DFT results

1. 4H-SiC (space group P63mc), O on C's site next to S on C's site, in its lowest form at each charge: DD-r²SCAN (remark: not checked against measurements) relaxation volume in charge state +2 with the Fermi level at the valence band maximum 10.5 Å3, relaxation volume in charge state +2 with the Fermi level at the conduction band minimum 11.4 Å3, ∂E^f/∂ε_biax, (001) plane, tensile ε > 0, q = +2, EF = VBM -341 meV/%, strain derivative of the defect formation energy for uniaxial stress along [100] (tensile strain positive), charge state +2, EF at the VBM, minimum over defect orientations -273 meV/%, maximum strain derivative of the defect formation energy over orientations, uniaxial tension along [100], charge state +2, Fermi level at the VBM -46 meV/%